First-principles data

[PBEsol+D3(BJ)] Mg5Zn7Ge6O24 (space group P1) (remark: doubtful: it includes the strain energy of another functional's geometry): mixing energy relative to Zn₂GeO₄ and Mg₂GeO₄ in the R3̄ structure = -3.542 meV/atom